compound, symmetry, system, functional, remark, result
Rh3Ti, Pm-3m, "(111) face, 13.2 Å film", PBEsol, -, density of states within about 0.2 eV of the Fermi level 1.024 states/eV per atom
Co4Ni, Immm, -, PBEsol, -, density of states within about 0.2 eV of the Fermi level 1.095 states/eV per atom; spin polarisation near the Fermi level -72.20 %; largest spin moment on one atom 1.683 μB
Ti4N3, R-3m, "(11-20) surface, 4.5 Å film", PBEsol, -, density of states within about 0.2 eV of the Fermi level 0.665 states/eV per atom
V5Pd, C2/m, "(100) surface, 8.9 Å film", PBEsol, -, density of states within about 0.2 eV of the Fermi level 1.145 states/eV per atom
Ag2CuSnTe4, I-42m, -, HSE06, -, density of states within about 0.2 eV of the Fermi level 0.399 states/eV per atom
Pd4Pt4Fe, I4/mmm, "(110) face, 11.6 Å film", PBEsol, -, density of states within about 0.2 eV of the Fermi level 1.101 states/eV per atom; spin polarisation near the Fermi level -4.44 %; largest spin moment on one atom 3.289 μB
TaHfS2Se2, Cm, "isolated sheet, 2 layers", rVV10, -, density of states within about 0.2 eV of the Fermi level 0.403 states/eV per atom
AlCu2Sc3, P4/mmm, "(101) face, 9.2 Å film", HSE06, -, density of states within about 0.2 eV of the Fermi level 0.734 states/eV per atom
Zn3PtCa, Cmcm, "(110) face, 10.3 Å film", r2SCAN, -, density of states within about 0.2 eV of the Fermi level 0.381 states/eV per atom
ZnCu5Au4, C2/m, "(100) face, 13.4 Å film", HSE06, doubtful, density of states within about 0.2 eV of the Fermi level 0.238 states/eV per atom
PdNb3, -, "(010) slab, about 9 Å thick ({110} on the underlying cubic axes), with Zr for the outermost Nb", r2SCAN, -, density of states within about 0.2 eV of the Fermi level 1.167 states/eV per atom
Ti3Bi, I4/mcm, "(101) surface, 11.8 Å film", BEEF-vdW, -, density of states within about 0.2 eV of the Fermi level 1.165 states/eV per atom